Computed values

The reaction O-H* + SiMe2(NMe2)2 → O-SiMe2(NMe2)* + HNMe2 (SiMe2(NMe2)2 = bis(dimethylamino)dimethylsilane) on amorphous HfO2 with 6.7 OH/nm² (lateral cell area 1.19 nm², under 10 Pa of gas) was studied in transition-state theory on ωB97M-V//r2SCAN+rVV10 (remark: not checked against measurements; one patch of a glass that a learned potential made; other bonds change too), where its Arrhenius activation energy of the gaseous product's desorption step, 250 °C equals 0.50 eV and its base-10 logarithm of the product desorption rate constant in s⁻¹ at 250 °C equals 11.8.

Within RPBE//rev-vdW-DF2, the reaction CH3CNCH3* + O* → CH3NCCH2* + OH* on the Ru(10-11) surface (remark: not checked against measurements) is found to have a reaction energy for separately adsorbed reactants and products of 0.47 eV.

Within r2SCAN+rVV10, the etch step (*O)2Si(OH)2 + HCOOH(g) → (*O)Si(OCHO)(OH)2 + *OH (HCOOH breaking the Si-O back bond; once the site has reacted with 1 H2O) on amorphous SiO2 with a surface OH density of 4.1 nm⁻² (Si site with initial Si-O bond lengths of 1.61, 1.63, 1.63 and 1.63 Å, cleavage of the 1.63 Å bond, 1.45 nm² surface cell) (remark: this method missed its lab check on barriers; one patch of a glass that a learned potential made; one site of one small amorphous model; the surface is metastable, as it has a lower form) is found to have an E_a (from the adsorbed state) of 1.40 eV, an E(TS) − E(separated reactants) of 0.52 eV and a back-reaction barrier of 0.55 eV.

The 12 O atoms (those within 4 Å of the defect) at an O vacancy (charge +2; the missing O was bonded to 4 In; nearest metals In at 2.2 Å, In at 2.2 Å, In at 2.7 Å, In at 3.4 Å and In at 3.7 Å) in amorphous In-Ga-Zn-O (In:Ga:Zn = 4:1:1) was studied in r²SCAN (remark: not checked against measurements; a learned potential made the glass; includes a lasting rearrangement of the glass; without the cell's charged background, about 0.2 eV higher per unit of positive charge), where its average O 1s XPS binding-energy shift (initial-state approximation, referenced to the same atoms without the defect) equals -0.03 eV.

An O atom (bonded to 2 In and 1 Zn; 3.42 Å from the defect) at interstitial H (charge -1; as H on metal; nearest metals In at 1.9 Å, In at 2.1 Å, In at 2.9 Å, In at 3.2 Å and In at 3.7 Å) in amorphous In-Ga-Zn-O (In:Ga:Zn = 3:1:1) was studied in LAK on r2SCAN geometries (remark: such values missed their lab check; a learned potential made the glass; usually not the lowest form at this charge; includes a lasting rearrangement of the glass), where its ¹⁷O quadrupolar coupling constant C_Q equals -4.41 MHz.

Within rev-vdW-DF2//r2SCAN+rVV10, SiHMe3 adsorbed on Si(111), with one H on each top Si atom (coverage 0.87 per nm², intact) (remark: not checked against measurements) is found to have an adsorbate binding energy E_b (more negative = stronger binding) of -0.27 eV.

A Si atom (bonded to 4 Si at 2.36 to 2.47 Å; 1.9 Å from the defect's centre; 5.9 Å into the Si from the interface) at a Si vacancy (charge -1; spin moment 1 μB; 5.1 Å into the Si from the interface) in a stack of Si4O5N2/Si(001) interface was studied in r2SCAN ΔSCF on HSE06 geometries (remark: atoms' shifts narrowly missed their lab check; one small model of the interface; the mean of any spin-split line; atoms move off their sites; the defect has rebonded away from its first site; the frozen core made Si's shifts 12% too large in test molecules), where its XPS binding-energy shift of Si 2p from the same atom's defect-free value equals -0.19 eV.

the decomposition of surface-bound CH3CCH to surface-bound CH3CC and hydrogen adatom on Cu(111) was studied in harmonic transition-state theory on RPBE//rev-vdW-DF2, where its log10(k_f/s⁻¹) at 200 °C equals 1.6, its log10(k_f/s⁻¹) at 300 °C equals 3.9, its log10(k_f/s⁻¹) at 400 °C equals 5.6, its log10 of the site-normalized backward rate constant in s⁻¹ at unit coverages, 300 °C equals 5.3 and its log10 of the reactive uptake coefficient per gas-surface collision at T = 300 °C equals -9.2.

Within a mean-field microkinetic model on r2SCAN+rVV10//rev-vdW-DF2 (worse than guessing on published processes), TiSi growth by thermal ALD from sequential pulses of TiI4 and SiH3N(CH3)2 on Si-terminated TiSi(210) (indexed with b < c < a) (doses: 10 Pa for 2 s then 100 Pa for 10 s, with 5 s purges) (remark: this model missed its lab check; saturation is unsure, as dense layers rebuild the surface; no growth of TiSi, with solid C favoured; that may be false, as this functional puts deposition too far uphill; not yet steady) is found to have a net Si GPC at 300 °C of 0.00 atoms/nm² and a net Ti GPC at 300 °C of 0.00 atoms/nm².

An unsupported 0.51-nm-thick nanosheet with (10-10) faces, made of TaN [P-6m2] (4 atomic layers thick, inequivalent surfaces, Ta termination on top, current in the [1-210] direction at 300 K) was studied in PBEsol on rescaled r2SCAN geometries (remark: not checked against measurements; a lower magnetic state may have been missed), where its ballistic conductance normalised to width equals 5.54 G₀/nm, its conductance per unit cross-section in the ballistic limit equals 0.848 ×10¹⁵ S/m², its Sharvin conductance per unit area relative to the bulk value equals 18.3 and its bulk-normalized conductivity (CRTA, same τ as bulk) equals 19.9.

Within r²SCAN, an In atom (bonded to 6 O at 2.08 to 2.39 Å) in reduced-density amorphous InGaZnO4 (ρ = 4.75 g cm⁻³) (defect-free, melt-quenched sample 2) (remark: such values missed their lab check, which had only other elements; a learned potential made the glass; the sign means little, as η is near 1) is found to have a ¹¹⁵In nuclear quadrupole coupling constant (C_Q) of 296 MHz and an electric-field-gradient (EFG) asymmetry η of 0.91.

ion-pair production in the gas phase (e + ZrCl3(O2CH) → ZrCl3⁺ + O2CH⁻ + e) was studied in ωB97M-V//ωB97X-D3(BJ) (remark: not checked against measurements), where its E_th (thermochemical, 0 K) equals 9.68 eV.

Within transition-state theory on r2SCAN+rVV10, the reaction Al-O + NH3 → Al-NH2 + H-O of one molecule with one Al-O bond in amorphous HfAl2O5 (at one 1.79 Å bond picked as typical, with the attacked Al bonded to 4 O, and the leaving O to 1 Al and 2 Hf at angles of 120° and 128° to the bond) (remark: not checked against measurements; a learned potential made the glass; other bonds change too; the search is unsure in glasses with a metal; rough, as the saddle's unstable mode wasn't resolved; the attacked bond doesn't fully break; a higher saddle may lie on the way; no tunnelling or back reaction) is found to have a base-10 logarithm of the per-bond reaction rate in s⁻¹ under equilibrium with the gas phase (p = 1 bar, T = 400 °C) of -15.6 and a base-10 logarithm of the per-bond reaction rate in s⁻¹ under equilibrium with the gas phase (p = 1 bar, T = 900 °C) of -6.8.

A surface Co atom (bonded to 9 Co, and to C and Mo of the adsorbate; level with the adsorbate-free surface's top heavy atom) beside intact adsorbed Mo(CO)6 on bare Co(0001) surface (surface concentration Γ = 1.19 nm⁻²) was studied in r2SCAN on r2SCAN+rVV10 geometries (remark: at best metastable, as a reacted form is lower), where its Bader charge on Co in the ground state equals -0.03 e, its Bader charge of Co with the core hole (hole charge included) equals -0.10 e, its ground-state spin moment on the cobalt atom equals 1.46 μ_B and its local spin moment of Co in the presence of the core hole equals 0.28 μ_B.

Within r²SCAN, Al_i in wurtzite AlN [P63mc] (ground-state structure at each charge state q) (remark: not checked against measurements) is found to have a lowest principal value of the force dipole tensor at defect charge q = +3, Fermi level at the top of the valence band (positive when it dilates the crystal) of 3.3 eV, an intermediate principal value of the elastic dipole tensor (positive = expansive) for charge state +3, Fermi level at the VBM of 5.4 eV and a highest elastic dipole principal value for the defect with charge +3, Fermi level at the top of the valence band (expansion positive) of 28.1 eV.

Within r2SCAN with HSE06 band edges, Co_Zr in baddeleyite (ZrO2) (using elemental reference phases for the atomic chemical potentials) (remark: not checked against measurements) is found to have a formation energy for E_F in the middle of the band gap of 8.62 eV and an equilibrium charge state for a mid-gap Fermi level of -2 e.

Within ωB97M-V//ωB97X-D3(BJ), gaseous Cu(NMe2)⁺ (cation of: (dimethylamido)copper) (remark: a structure keeps a stray imaginary mode) is found to have a ground-state spin multiplicity (2S + 1) of 2.

An O atom (bonded to 3 In and 1 Zn; 3.20 Å from the defect) at interstitial H (charge -1; as a hydroxyl; nearest metals In at 2.6 Å, In at 2.7 Å, In at 3.0 Å, In at 3.0 Å and In at 3.1 Å) in amorphous In-Ga-Zn-O (In:Ga:Zn = 3:1:2) was studied in r²SCAN (remark: not checked against measurements; a learned potential made the glass; the structure isn't a minimum in HSE06; it may ionize in a larger cell; metals trap two of the electrons, and in HSE06 such forms are almost never as stable as charge +1; includes a lasting rearrangement of the glass; without the cell's charged background, about 0.2 eV higher per unit of positive charge; with the core hole its sign may differ), where its initial-state contribution to the O 1s binding energy shift from the average over O atoms in the defect-free film equals 0.42 eV and its initial-state O 1s core-level shift (CLS) from the same atom's binding energy in the pristine structure equals -0.19 eV.

Within LAK on r2SCAN geometries, an O atom (bonded to 2 In and 1 Ga; 1.77 Å from the defect) at interstitial H (charge -1; as a hydroxyl; nearest metals In at 2.5 Å, Zn at 2.5 Å, In at 2.6 Å, In at 2.6 Å and Zn at 2.7 Å) in amorphous In-Ga-Zn oxide (In:Ga:Zn = 2:1:1) (remark: such values missed their lab check; a learned potential made the glass; metals trap two of the electrons, and in HSE06 such forms are almost never as stable as charge +1) is found to have a ¹⁷O quadrupolar coupling constant C_Q of 4.03 MHz.

Within r2SCAN+rVV10, Y-doped antipolar orthorhombic Pbca Hf0.5Zr0.5O2 with 12.5% Y on the cation sites and 3.12% charge-compensating O vacancies on the O sites (σ = 0, single SQS configuration, Hf14Zr14Y4O62) is found to have a shortest pseudocubic lattice parameter of 5.062 Å, an intermediate pseudocubic lattice parameter of 5.126 Å and a longest pseudocubic axis of 5.257 Å.

Within LAK on r2SCAN geometries, a Ga atom (bonded to 6 O; 3.66 Å from the defect) at an O vacancy holding one H (charge -1; as H on metal; the missing O was bonded to 1 In and 3 Ga; nearest metals Ga at 1.5 Å, Ga at 2.1 Å, Ga at 2.1 Å, In at 2.3 Å and In at 3.5 Å) in amorphous InGaO_x (In/Ga = 1/5) (remark: such values missed their lab check; a learned potential made the glass; metals trap two of the electrons, and in HSE06 such forms are almost never as stable as charge +1) is found to have a ⁷¹Ga quadrupolar coupling constant C_Q of -16.4 MHz.

Within HISS, interstitial O in amorphous In-Zn oxide (In:Zn = 1:2) (at a site where it rests at charge 0 as a peroxide ion, with O bonded to Zn at 1.97 Å, In at 2.09 Å, and O bonded to Zn at 2.06 Å, Zn at 2.12 Å, Zn at 2.18 Å, Fermi level at the conduction band minimum, against ½O2) (remark: a learned potential made the glass; not checked against measurements, and a related check on crystals missed; one site in one model) is found to have an E_f (q = 0) of 0.59 eV and an E_f (q = -2) of -1.04 eV.

Within r2SCAN+rVV10, lone Sr atom on a substrate-free pristine 1T-SnS2 single layer (activated state for permeation through the membrane) is found to have a perpendicular distance from the mid-plane of the sheet of 1.77 Å, an atoms-in-molecules (AIM) charge on Sr of 1.55 e, a local magnetic moment on the Sr atom from Hirshfeld partitioning of 0.00 μ_B, a total magnetization of 0 μ_B, a shortest Sr–S distance d_min of 2.74 Å and an E_def of the sheet of 6.13 eV.

Within a collision-limit estimate on CCSD(T)//PBE0-D3(BJ), the gas-phase reaction FeI → Fe + I (remark: not checked against measurements; a ground state's spin is unsure; a large T1 diagnostic) is found to have a common logarithm of an upper bound on the high-pressure-limit rate constant in s⁻¹ at 200 °C of -4.4, a common logarithm of an upper bound on the high-pressure-limit rate constant in s⁻¹ at 300 °C of -1.1 and a common logarithm of an upper bound on the high-pressure-limit rate constant in s⁻¹ at 400 °C of 1.2.

the gas-phase dissociation SnMe2Et → SnMeEt + CH3 was studied in r2SCAN-D4//ωB97X-D3(BJ) (remark: not checked against measurements), where its bond strength (BDE, 0 K) equals 1.62 eV.

V_Si in sinoite (Si2N2O) (charge -1, spin 1/2, about C1 symmetry, nucleus: O with 2 Si at 1.63 to 1.81 Å, 3.05 Å from the atom with the most spin) was studied in PBEsol on HSE06 geometries (remark: this charge is never the stable one), where its isotropic hyperfine parameter a for ¹⁷O equals -8.94 MHz, its anisotropic ¹⁷O hyperfine coupling constant b (A∥ = a + 2b) equals -2.86 MHz, its ¹⁷O quadrupolar coupling constant C_Q equals -5.86 MHz and its Voronoi spin population of the atom equals 0.018 electrons.

the gas-phase reaction Si(nBu)F3 → SiHF3 + C4H8 (C4H8: 1-butene) was studied in transition-state theory on PBE0-D3(BJ) (remark: not checked against measurements), where its log10 of the high-pressure-limit unimolecular rate constant k∞ in s⁻¹ at 200 °C equals -22.4, its log10 of the high-pressure-limit unimolecular rate constant k∞ in s⁻¹ at 300 °C equals -16.2 and its log10 of the high-pressure-limit unimolecular rate constant k∞ in s⁻¹ at 400 °C equals -11.8.

the gas-phase dissociative ionization e⁻ + [AlMe2Cl]2 → AlMe2Cl⁺ + AlMe2Cl + 2 e⁻ was studied in B2GP-PLYP-D3(BJ)//ωB97X-D3(BJ) (remark: not checked against measurements), where its E_th (thermochemical, 0 K) equals 10.78 eV.

Within scalar-relativistic CCSD(T), an isolated Na⁰–Ti⁰ atom pair (head-on approach along the lowest potential curve found, at the stated c.m. energy) (remark: not checked against measurements; less sure, as one determinant describes the pair poorly) is found to have a r_min at 1 eV of 2.135 Å and a r_min at 3 eV of 1.789 Å.

a freestanding (01-12)-oriented α-Al2O3 (corundum structure, R-3c) film 8 cation layers thick (indexing cell 4.8 Å × 4.8 Å × 13.0 Å, O-to-NH substitution density of 1 per 24 Å² per side) was studied in one-shot HSE06 on r2SCAN+rVV10 orbitals and geometries (remark: not checked against measurements; sensitive to the arrangement of H), where its IP − IP_bare (each from the bulk valence band edge and averaged over both faces) equals -0.34 eV.

Within RPBE + dilute-defect thermodynamics with r2SCAN vibrations, Sc_Al in Al2Sc [Fd-3m] (remark: not checked against measurements) is found to have a log₁₀ of the thermal-equilibrium defect concentration per lattice site at 400 °C at exact stoichiometry of -9.3, a log10 of the equilibrium defect site fraction (per lattice site) at 400 °C, 0.2 at.% Al excess of -15.9 and a log10 of the equilibrium defect site fraction (per lattice site) at 400 °C, 0.2 at.% Sc excess of -2.7.

Within PBE0-D3(BJ)/SMD//B3LYP-D4, the aqueous cleavage of the Si-O bond of Si(CH(CH3)2)(OH)2-OSiH3 (a cluster model of a low-k film or a silane's monolayer) by HF2⁻ (explicit solvation by 3 further H2O, 1 mol dm⁻³ etchant, by an associative mechanism) (remark: this method missed its lab check) is found to have an activation free energy at 25 °C (largest rise from the reactants or any earlier minimum) of 68.3 kJ/mol and a lg(k/s⁻¹) per bond from Eyring theory at 25 °C and c(etchant) = 1 mol/L of 0.8.